PET-OMat-S+D3(BJ) (machine-learned potential) predicts that Ga₂SeS (R3m) (+2% (0001) biaxial strain) has an energy relative to the unstrained cell of 6.795 meV/atom and a mean in-plane stress, positive in tension of 2.264 GPa.
r²SCAN+rVV10 gives h-boron nitride (-1.5% (0001) biaxial strain) an energy relative to the unstrained cell of 15.01 meV/atom and a mean in-plane stress, positive in tension of -18.31 GPa.
PBEsol gives the Mg-Pd-Ga compound Mg₃Pd₄Ga₂ (P3̄m1) (+2.4% (0001) biaxial strain) (remark: doubtful) an energy relative to the unstrained cell of 12.30 meV/atom.
r²SCAN gives alpha-quartz germanium dioxide (P3₁21) (under uniaxial strain of -0.75% in the [11̄00] direction) an energy relative to the unstrained cell of 0.226 meV/atom and a uniaxial stress, positive in tension of -0.391 GPa.